Computed values

Crystal	Space group	Case	Method	Remark	Maximum zone-center phonon frequency (no LO-TO splitting) [cm^-1]
TlGaCl2F4	C2/m, no. 12	-	r2SCAN	without LO-TO splitting	517
ZrPdAuSn	F-43m	-	PBEsol	without LO-TO splitting	142
Zr2BiSb	R3m	-	PBEsol	without LO-TO splitting	219
KIrS2	P-3m1, no. 164	-	optB88-vdW	without LO-TO splitting	338
CdZn3S3Te	Cm, no. 8	[100] axis strained uniaxially by +1.5%	PET-OMAD-S (machine-learned potential)	without LO-TO splitting	300
AlB2-type zirconium diboride	-	shear strain of +4.5% between the [11-20] and [1-100] directions	r2SCAN	without LO-TO splitting	833
scandium disilicide (ScSi2)	Cmcm, no. 63	-	HSE06	without LO-TO splitting	452
Ca3CdO4	Pmmm, no. 47	(001) in-plane biaxial strain of -0.5%	r2SCAN	without LO-TO splitting	468